Calculated properties

Task: estimate the r2SCAN+SOC result for neutral Vac$_{Zn}$ in LaPd$_4$Zn (Cmmm) (relative to the pure elements, supercell of 36 atoms) (remark: doubtful: it includes the strain energy of another functional's geometry).
Answer: energy of formation 2.26 eV

Task: estimate the BEEF-vdW result for neutral Mo$_{Te}$ (site 4 of 7) in TiMo$_3$STe$_7$ (Pm) (relative to the pure elements, supercell of 24 atoms) (remark: doubtful: it includes the strain energy of another functional's geometry).
Answer: energy of formation 3.76 eV

Task: estimate the r2SCAN meta-GGA result for LaScV$_2$O$_8$ (I$\bar{4}$m2).
Answer: electron band mass 1.20 m₀

Task: estimate the r2SCAN meta-GGA result for Zn substituting for Sn (4-fold site) in La2Pd4Sn3Ge (C222) (1 in 9).
Answer: substitution energy 0.17 eV

Q: What does HSE06 hybrid DFT give for Ag$_2$H$_2$F$_5$(010) surface (Immm) (4.8 Å thick layer) (remark: doubtful)?
A: The workfunction is 8.07 eV.

Task: estimate the r2SCAN+D3(BJ) result for a sheet of Hf2ZrS4Te2 (C2/m) (1 layer).
Answer: conduction band minimum below the vacuum level 4.93 eV

Task: estimate the HSE06 hybrid DFT result for InAl$_3$As$_2$Sb$_2$(11$\bar{2}$0) surface (P3m1) (8.5 Å thick layer).
Answer: ionization potential (IP) 5.35 eV

Task: estimate the DFT (PBEsol) result for neutral Vac$_{Ga}$ (next to 1 As and 3 P) in Ga$_4$P$_3$As (P222$_1$) (relative to the pure elements, supercell of 32 atoms).
Answer: energy of formation 3.82 eV

Task: estimate the GAM result for YbNi$_2$AsP (Fmm2).
Answer: near-Fermi-level density of states (DOS, window half-width ≈ 0.4 eV) 0.492 states/eV per atom and mixing energy relative to YbNi$_2$P$_2$ and YbNi$_2$As$_2$ in the I4/mmm structure 18.70 meV per atom

Task: estimate the MS-PBEl result for Hf$_3$Cu(110) surface (P4/mmm) (4.4 Å thick layer).
Answer: workfunction 3.85 eV

Task: estimate the r2SCAN+D3(BJ)-ATM result for Pd$_{13}$Sn$_2$ (P$\bar{1}$).
Answer: near-Fermi-level density of states (DOS, window half-width ≈ 0.4 eV) 0.952 states/eV per atom

Task: estimate the DFT-LDA result for a slab cut parallel to the (001) plane of Sc$_3$GeS$_2$ (film thickness ~11 Å, {110}-oriented with respect to the parent cubic axes, Al in place of the outermost Sc).
Answer: calculated E$_{gap}$ 0.00 eV

Task: estimate the r2SCAN+SOC result for La$_2$YRhPd$_2$Sn$_3$ (Amm2).
Answer: near-Fermi-level density of states (DOS, window half-width ≈ 0.2 eV) 0.408 states/eV per atom

Task: estimate the HSE06+D3(BJ) result for P$_{S}$ (next to 2 Mo and 1 W) in W$_2$TiMoS$_8$ (Pmm2) (1-in-32 replacement) (remark: doubtful: it includes the strain energy of another functional's geometry).
Answer: substitution energy 2.14 eV

Task: estimate the r2SCAN+SOC result for neutral Vac$_{Sr}$ in SrPdZnGa (R3m) (cell size N$_{atoms}$ = 32).
Answer: near-Fermi-level density of states (DOS, window half-width ≈ 0.4 eV) 0.439 states/eV per atom

Q: What does r2SCAN+D3(BJ) give for Zn$_3$Al(110) surface (P4/mmm) (5.9 Å thick layer)?
A: The surface energy σ is 1.34 J/m^2.

Task: estimate the HSE03 result for Cd$_{In}$ (next to 2 In and 8 Sb) in In$_6$AsSb$_5$ (P4mm) (1-in-12 replacement).
Answer: near-Fermi-level density of states (DOS, window half-width ≈ 0.4 eV) 0.335 states/eV per atom

Task: estimate the r2SCAN meta-GGA result for neutral Al$_{As}$ (site 7 of 7) in In$_3$Al$_5$PAs$_7$ (Cm) (relative to the pure elements, supercell of 48 atoms).
Answer: energy of formation 3.96 eV

Task: estimate the vdW-DF-C09 result for Ba$_2$PI (R$\bar{3}$m).
Answer: electron band mass 0.50 m₀

Task: estimate the DFT (PBEsol) result for D019 Fe$_3$Ge(10$\bar{1}$1) surface (15.1 Å thick layer).
Answer: near-Fermi-level density of states (DOS, window half-width ≈ 0.2 eV) 0.830 states/eV per atom, spin polarization P close to the Fermi level -24.18 % and highest spin magnetic moment among all atomic sites 2.432 μB

Q: What does MACE-MPA-0 (machine-learned potential) give for Sn$_{Sb}$ (6-fold site) in CaV$_3$Sb$_4$ (Fmmm) (1-in-16 replacement)?
A: The substitution energy is 0.20 eV.

Task: estimate the r2SCAN+rVV10 result for Co$_{Fe}$ in YFe$_2$O$_4$ (P2/m) (1-in-8 replacement).
Answer: cell spin magnetic moment 1 μB and highest spin magnetic moment among all atomic sites 3.842 μB

Task: estimate the DFT-LDA result for K$_3$ScH$_6$ (C2/m) (remark: doubtful).
Answer: m$_h$* (harmonic average over directions) 1.680 m₀

Q: What does r2SCAN meta-GGA give for a neutral N interstitial in InGa6AlN8 (F-43m) (32-atom cell)?
A: The largest host-atom relaxation distance is 0.579 Å.